Simulation summary

H2O* on N(CH3)2-precovered Mo(321), 3.6 N(CH3)2 nm⁻², periodic surface cell of 1.11 square nanometres / rev-vdW-DF2 / shortest O–Mo bond length between adsorbate and surface 2.41 Å / largest O-H bond length inside the adsorbate 1.00 Å